r2SCAN predicts that an O atom (bonded to 4 In; 3.06 Å from the defect) at an O vacancy (charge 0; the missing O was bonded to 4 In; nearest metals In at 1.9 Å, In at 2.3 Å, In at 2.5 Å, In at 2.7 Å and Zn at 3.1 Å) in a-InZnO (In:Zn = 5:1) (remark: not checked against measurements; a learned potential made the glass; it may ionize in a larger cell; with the core hole its sign may differ) has an initial-state chemical shift of the O 1s binding energy from its mean in the defect-free film of 0.17 eV and an initial-state chemical shift of the O 1s XPS binding energy from the same atom's defect-free value of -0.12 eV.